First-principles data

| Formula | Symmetry | System | Method | Result |
|---|---|---|---|---|
| SrCuBi | P6_3/mmc | compare: mixture | GGA-PBE | volume in PBE 28.34 Å³ per atom; formation energy in PBE -0.538 eV per atom |
| Cs2AgGaBr6 | R-3m | - | r²SCAN+rVV10 | density 4.82 g/cm³; energy above competing phases 39 meV/atom; cohesive energy 2.98 eV/atom |
| EuCuSeF | P4/nmm | - | r²SCAN+rVV10 | calculated band gap 0.30 eV |
| A15 V3Al | - | - | GGA-PBE | magnetic moment 0.23 μB/atom |